Calculations on MoO2Cl2 adsorbed on a full inhibitor layer of butanethiol (bound by BuSH + F* → C4H9S* + HF; 4.2 per nm²), less one molecule per cell, on amorphous HfO2 with 6.7 F per nm² (1.19 nm² cell) with optB88-vdW//r2SCAN+rVV10 (remark: not checked against measurements; one patch of a glass that a learned potential made; the slab has a lower form) yield an adsorption energy of the intact molecule, negative when bound of -1.09 eV.